InGaAsSb (P3m1)
functional: PBEsol
wavenumber of the lowest-lying optical phonon at the Brillouin zone centre (negative if imaginary): 37.51 cm-1